Calculated properties

* orthorhombic Sc<sub>4</sub>Ga<sub>3</sub>Si (No. 25), Sb dopant on a Si site, substituted fraction x = 1/4: r²SCAN lattice constant a 3.829 Å, lattice constant b 4.066 Å, lattice constant c 10.16 Å, mean distance from the doped site to its 9 nearest neighbours 2.915 Å, change in volume per atom 1.641 %
* tetragonal LaSc<sub>2</sub>Ga<sub>2</sub> (No. 139), Ta dopant on a Sc site, substituted fraction x = 1/10: rMS-RPBEl (remark: doubtful: it includes the strain energy of another functional's geometry) substitution energy 1.15 eV
* behoite (BeH<sub>2</sub>O<sub>2</sub>), Au dopant on a Be site, substituted fraction x = 1/8: r²SCAN lattice constant a 4.563 Å, lattice constant b 4.906 Å, lattice constant c 7.100 Å, mean distance from the doped site to its 4 nearest neighbours 2.169 Å, change in volume per atom 9.296 %
* Hf<sub>4</sub>C<sub>3</sub>N, (110)-oriented slab, ~11 Å thick ({100} of the parent cubic lattice): HSE06 work function 3.36 eV
* Bi2STeI2, sheet: AM05 (remark: doubtful) ionization potential 6.02 eV
* Ti3NbGe5Si3 (P2), neutral Ti vacancy (next to 5 Ge, 2 Nb, 5 Si and 2 Ti), 36-atom cell: PBEsol density of states within about 0.4 eV of the Fermi level 0.400 states/eV per atom
* BiInO3 (R3c), (11-20) surface, 11.7 Å film: r²SCAN ionization potential 6.20 eV
* orthorhombic CaGa<sub>4</sub> (No. 69): PBEsol lattice constant a 6.096 Å, lattice constant b 6.074 Å, lattice constant c 10.59 Å, density 5.403 g/cm³, mean distance to the nearest neighbour 2.661 Å, mean distance from Ga to its 4 nearest neighbours 2.565 Å
* CdSn2Te3 (I4/mmm), (100) surface, 8.8 Å film: PBEsol ionization potential 4.38 eV
* VW2Ge3Si3 (I4mm): PBEsol formation energy -0.27 eV/atom
* InS (Pnnm), Te substituting for In, 12.5% Te: r²SCAN computed gap between filled and empty levels 0.000 eV
* YbPd<sub>2</sub>Si, (010)-oriented slab, around 10 angstroms thick, outermost palladium swapped out for silver: r²SCAN (remark: doubtful: the average over energy may be far from the value at the Fermi level itself, and can even change the other way) density of states within about 0.2 eV of the Fermi level 3.094 states/eV per atom
* NiTaO4 (I41md), neutral Ta vacancy, 36-atom cell: PBEsol+DMFT largest lasting moment of a d shell in the paramagnet 0.712 μB, largest instantaneous moment of a d shell 1.371 μB
* rhombohedral CoNiAl<sub>6</sub>(11-20) slab (No. 160), 6.9 Å slab: PBEsol work function 4.17 eV
* Sc3CoIn (P63/mmc), Ni substituting for Co, 1 in 6: LDA (remark: doubtful: it includes the strain energy of another functional's geometry) substitution energy -0.04 eV
* MgY2AlN (P4/mmm), C substituting for N, 1 in 8: LDA density of states within about 0.4 eV of the Fermi level 0.347 states/eV per atom
* SrCaMgPBi (Cmc21): SevenNet-l3i5 (machine-learned potential) bulk modulus 30 GPa
* Ga3AlN2P2 (P1), neutral P vacancy (site 4 of 4), 32-atom cell: TM computed gap between filled and empty levels 0.000 eV
* monoclinic Ge<sub>7</sub>C (No. 6): r²SCAN density of states within about 0.4 eV of the Fermi level 0.093 states/eV per atom
* Cs2NaYCl6 (Fm-3m), neutral H interstitial, 30-atom cell: PBEsol net spin moment of the cell 1 μB
* monoclinic Fe<sub>3</sub>Pt<sub>2</sub>Ni(1 0 0) slab (No. 12), 12.8 Å slab: HSE12s work function 4.64 eV
* monoclinic W<sub>2</sub>Mo<sub>9</sub>(1 0 0) slab (No. 12), 9.6 Å slab: r²SCAN work function 4.36 eV
* tetragonal CaPdMnGe<sub>2</sub> (No. 119): SevenNet-0 (machine-learned potential) lowest optical phonon at the zone centre (negative if imaginary) 50.32 cm⁻¹
* monoclinic Hf<sub>4</sub>S<sub>7</sub>Se (No. 8), free-standing 2D crystal, thickness of 2 layers: r2SCAN+D3(BJ) hole mass (harmonic mean over directions) 0.259 m_e
* tetragonal CaFeNiAs<sub>2</sub>(1 0 0) slab (No. 119), 7.9 Å slab: r²SCAN (remark: not the ground state) surface energy 1.02 J/m2
* trigonal MnIr<sub>3</sub>Al<sub>2</sub> (No. 164): r²SCAN elastic constant C13 137.8 GPa, elastic constant C33 435.4 GPa, elastic constant C44 117.2 GPa, largest spin moment on one atom 3.832 μB, Poisson's ratio (Hill average) 0.277, longitudinal speed of sound in a polycrystal 5.401 km/s
* orthorhombic Ti<sub>3</sub>Pt<sub>2</sub>NiSi<sub>3</sub>(1 0 0) slab (No. 44), 8.1 Å slab: r2SCAN+rVV10 surface energy 2.56 J/m2
* tetragonal Cd<sub>4</sub>Zr<sub>3</sub>ScBi<sub>4</sub> (No. 121): vdW-DF-cx (remark: doubtful: it includes the strain energy of another functional's geometry) energy of mixing from CdScBi and CdZrBi in the P4/nmm structure 14.84 meV/atom
* trigonal NbS (No. 156), vanadium dopant on a Nb site, substituted fraction x = 1/18: HSE06 substitution energy 0.36 eV
* tetragonal NbMoO<sub>4</sub>(1 0 0) slab (No. 119), 6.0 Å slab: PBEsol+DMFT largest lasting moment of a d shell in the paramagnet 1.004 μB, largest instantaneous moment of a d shell 1.897 μB, mass enhancement of the quasiparticles 1.953
* rhombohedral Cd<sub>4</sub>ZnS<sub>4</sub>Te(11-20) slab (No. 160), 6.2 Å slab: HISS+SOC computed band gap 2.70 eV
* cubic MgHfIr<sub>2</sub>(1 1 0) slab (No. 225), 6.7 Å slab: PBEsol surface energy 2.24 J/m2